Calculated properties

Task: estimate the rVV10 result for TaMo4Se10 in #1.
Answer: density of states within about 0.4 eV of the Fermi level 0.388 states/eV per atom

Task: estimate the hybrid DFT (HSE06) result for the point defect N(O) (site 1 of 2) in CdBi2PbO6 in #146 (site fraction 1/24) (remark: doubtful: the cells may differ in a second way, such as a distortion that only some of them made, so their differences needn't come from the stated change).
Answer: substitution energy 4.43 eV

Q: What does DFT (r2SCAN) give for WMo2Cr(110) surface in #216 (film thickness 6.5 Å) (remark: doubtful)?
A: The mean distance to the nearest neighbour is 2.628 Å, the distance between the film's outermost nuclei is 4.341 Å and the shortest distance between two atoms is 2.586 Å.

Q: What does DFT (PBEsol) give for FeIrMnAl in #216?
A: The lattice constant a is 5.896 Å, the density is 10.69 g/cm³, the mean distance to the nearest neighbour is 2.553 Å and the mean distance from Al to its 8 nearest neighbours is 2.553 Å.